DFT results

DFT (PBE) gives a slab model of the (100) surface of TiGeSb (about 7 Å thick, with bismuth in place of the outermost antimony) a near-Fermi-level density of states (DOS, window half-width ≈ 0.2 eV) of 0.786 states/eV per atom.
r²SCAN+D3(BJ) predicts that rutile-type silicon(IV) oxide (remark: doubtful: it includes the strain energy of another functional's geometry) has a formation enthalpy of -3.0 eV/atom. As measured, SiO2 (P42/mnm) has a formation enthalpy of -874.4 kJ/mol (stishovite, 298 K).
DFT (PBEsol) predicts that orthorhombic Ga2AlPAs2 in Imm2 has a computed energy gap of 1.3 eV.
DFT-LDA predicts that the (0001) hcp elemental iron surface (film thickness 9.6 Å) (remark: doubtful) has a surface energy per unit area of 3.7 J m⁻². When Fe (Im-3m) is measured, the mean surface energy is 2.1 J/m² (generally measured just below the melting point).